Computed values

PbSb2O6-type CaSb2O6 in P-31m, (11-20) surface, 10.6 Å film
functional: GGA-PBE
ionisation energy: 7.2 eV

H6LiNaSi(110) surface in #216, film thickness 7.5 Å
functional: HSE06@PBE
ionisation energy: 5.3 eV

Nb2AsP in Imm2, (010) surface, 3.4 Å film
functional: GGA-PBE
ionisation energy: 4.8 eV

Sn3SSe2 in P-3m1, (10-10) surface, 10.8 Å film
functional: HSE
ionisation energy: 4.6 eV

AlGa2N3(11-20) surface in #156, film thickness 8.0 Å
functional: RPBE
ionisation energy: 5.4 eV

zinc-blende AlP(110) surface, film thickness 17.4 Å
functional: PBE+D3(BJ)
ionisation energy: 5.7 eV

Al2Ga2GeO8(001) surface in #12, film thickness 7.6 Å
functional: LDA
ionisation energy: 7.0 eV

orpiment (As2S3) in #14, 2D form, N = 2 layers
functional: r2SCAN+D3(BJ)
ionisation energy: 6.1 eV

AlN, sheet
functional: GGA-PBEsol
ionisation energy: 5.4 eV

ferroelectric LiTaO3 in R3c, (11-20) surface, 7.7 Å film
functional: GGA-PBEsol
ionisation energy: 7.0 eV

AsIn, (110)-oriented film, film thickness ~9 Å
functional: GGA-PBEsol
ionisation energy: 4.9 eV

In2SeTe in #8, 2D form, 1-layer slab
functional: PBE+D3(BJ)
remark: doubtful
ionisation energy: 5.6 eV

MoSeTe in #186, 2D form, N = 2 layers
functional: LDA
remark: doubtful
ionisation energy: 5.7 eV

O8PbSn3(010) surface in #65, film thickness 6.8 Å
functional: GGA-PBEsol
ionisation energy: 7.7 eV

Sn2SSe3 in Pm, sheet, 1 layer
functional: PBEsol+D3
remark: doubtful
ionisation energy: 6.0 eV

roquesite (CuInS2), (110)-oriented surface, film thickness 5.8 Å
functional: GGA-PBE
ionisation energy: 5.0 eV
observed: CuInS2 (I-42d): ionisation energy 5.05 eV